According to HSE06, an O vacancy with added 2 H near the interface of amorphous SiO2 on amorphous InGaZnO4 (5.6 Å into the amorphous SiO2 from interface 1) (remark: one site in one model; shallow levels aren't counted; the passivant doesn't stay bonded at the defect; includes a wider rearrangement of the stack) has a most stable charge state over the full E_F range of the a-InGaZnO₄ bandgap of 4 e.
At the HSE06 level, Ti on Ga's site near the interface of amorphous Al2O3 on amorphous InGaZnO4 (2.2 Å into the amorphous InGaZnO4 from interface 1) (remark: one site in one model; shallow levels aren't counted) shows a most stable charge state over the full E_F range of the a-InGaZnO₄ bandgap of 1 e.